Computed values

[DFT-LDA] Pb2SeSO6 [Pm] (remark: doubtful: it includes the strain energy of another functional's geometry): enthalpy of formation = -1.44 eV atom⁻¹
[r2SCAN meta-GGA] CN4Ta2V3 [I4/mmm, no. 139] (remark: doubtful: it includes the strain energy of another functional's geometry): enthalpy of formation = -0.99 eV atom⁻¹
[r2SCAN meta-GGA] ZnCdCu2F8 (zinc cadmium copper fluoride) [I422, no. 97] (remark: doubtful: it includes the strain energy of another functional's geometry): enthalpy of formation = -2.15 eV atom⁻¹
[rev-vdW-DF2] MgSn3O4 [I4mm]: enthalpy of formation = -1.69 eV atom⁻¹
[DFT (PBE)] Ge2O6Ti [C2, no. 5]: enthalpy of formation = -1.99 eV atom⁻¹
[MACE-MPA-0 (machine-learned potential)] Al2Ga2InN6Y [Cm, no. 8]: enthalpy of formation = -0.57 eV atom⁻¹
[DFT (PBE)] CsCl-type HfOs (remark: doubtful: it includes the strain energy of another functional's geometry): enthalpy of formation = -0.63 eV atom⁻¹; vs measured: formation enthalpy -93.4 kJ/mol
[r²SCAN+rVV10] 4H-lead iodide, two-dimensional structure, 1-layer-thick film: enthalpy of formation = -0.94 eV atom⁻¹
[r2SCAN meta-GGA] monoclinic ZrO2 [P21/c]: enthalpy of formation = -3.75 eV atom⁻¹; vs measured: formation enthalpy -1100.6 kJ/mol (baddeleyite)
[DFT (PBEsol)] Mg3CdZn2O6 (magnesium cadmium zinc oxide) [Cm, no. 8]: enthalpy of formation = -2.00 eV atom⁻¹
[DFT (PBEsol)] Ta3VO10 [Pm]: enthalpy of formation = -2.72 eV atom⁻¹
[r2SCAN meta-GGA] pyrite-type magnesium ditelluride [Pa-3, no. 205]: enthalpy of formation = -0.71 eV atom⁻¹
[PET-OMat-S (machine-learned potential)] RhCo intermetallic [P63/mmc, no. 194]: enthalpy of formation = 0.06 eV atom⁻¹
[WC] Na12Au2CuAgO8 [Amm2] (remark: doubtful: it includes the strain energy of another functional's geometry): enthalpy of formation = -1.12 eV atom⁻¹
[MACE-MPA-0+D3(BJ) (machine-learned potential)] GaInSSe [R3m, no. 160]: enthalpy of formation = -0.57 eV atom⁻¹
[DFT (PBEsol)] TiMoN2 (titanium molybdenum nitride) [P-6m2, no. 187]: enthalpy of formation = -1.24 eV atom⁻¹
[r2SCAN meta-GGA] NSe3Tl3 [R3m, no. 160] (remark: doubtful: it includes the strain energy of another functional's geometry): enthalpy of formation = 0.05 eV atom⁻¹
[DFT (PBE)] GaAl4N5 (gallium aluminum nitride) [Imm2, no. 44] (remark: doubtful: it includes the strain energy of another functional's geometry): enthalpy of formation = -1.13 eV atom⁻¹
[r²SCAN+D3(BJ)] S3Se5Sn4 [Pm, no. 6] (remark: doubtful: it includes the strain energy of another functional's geometry): enthalpy of formation = -0.48 eV atom⁻¹
[DFT (PBE)] S3SeSi2 [C2, no. 5]: enthalpy of formation = -0.57 eV atom⁻¹
[DFT (PBEsol)] lanarkite (O5Pb2S) (remark: doubtful: it includes the strain energy of another functional's geometry): enthalpy of formation = -1.47 eV atom⁻¹; vs measured: formation enthalpy -1182 kJ/mol (298 K)
[PET-OMat-S (machine-learned potential)] Ge4SiSn [Imm2, no. 44]: enthalpy of formation = 0.06 eV atom⁻¹
[DFT (PBE)] NbZr2TiSi4 (niobium zirconium titanium silicide) [Pm, no. 6]: enthalpy of formation = -0.79 eV atom⁻¹
[DFT (PBEsol)] Ge2O4S2Sn [P1, no. 1]: enthalpy of formation = -1.12 eV atom⁻¹